DFT results

LDA predicts that Y$_2$MnS$_4$ in Fd$\bar{3}$m (under uniaxial strain of +3% in the [001] direction) has an electron band mass of 0.19 m₀.